Calculated properties

Q: What does r2SCAN give for an O vacancy with added N near the interface of monoclinic HfO2(001) on amorphous SiO2 (0.6 Å into the amorphous SiO2 from interface 1) (remark: one site in one model; not checked against measurements)?
A: The energy gain on capture of a free N atom (positive if bound) without change of the charge state 0 is 4.91 eV, the energy gain on capture of a free N atom (positive if bound) without change of the charge state -1 is 8.12 eV, the binding energy (positive if bound) relative to a free N atom (Fermi level at mid-gap of monoclinic HfO2) is 3.57 eV and the binding energy (positive if bound) relative to a free N atom (Fermi level at the CBM of monoclinic HfO2) is 7.97 eV.